According to PBEsol, MgBe2N2 (space group P-3m1) (remark: without LO-TO splitting) has a highest zone-center phonon of 795 cm-1.